Simulation summary

[PBEsol] InGaSeTe, Ge substituting for Ga in a sheet, 1 in 9 (remark: doubtful): cell spin magnetic moment = 0.500 μB, largest local magnetic moment (spin contribution) = 0.070 μB
[WC] HfZrO4 in P21, (001) surface, 5.2 Å film (remark: doubtful: it includes the strain energy of another functional's geometry): E_surf = 2.32 J/m²
[PET-OMat-S (machine-learned potential)] Sn3SiGe4 in #215: v_t (polycrystal) = 2.454 km s⁻¹, elastic-constant Debye temperature T_D = 267.8 K
[HSE06] SnGeSSe3 in Pm, sheet, 2 layers (remark: doubtful): ionization energy = 6.15 eV
[MACE-MPA-0 (machine-learned potential)] InAuMnZr in #99, (110) surface plane, film thickness 9.8 Å: E_surf = 0.94 J/m²
[vdW-DF-cx] GaSb, (100) thin film, about 11 Å thick, with phosphorus in place of the outermost antimony: work function φ = 4.51 eV
[HSE06@PBE] InS in #194, atomically thin sheet, 2-layer stack: calculated VBM–CBM gap = 2.09 eV [experiment: bulk InS (orthorhombic, Pnnm): band gap 1.9 eV]
[PBE] rutile RuO2, N incorporated on the O sublattice, 1 of 16 replaced (remark: doubtful: it includes the strain energy of another functional's geometry): substitution energy E_sub = 2.26 eV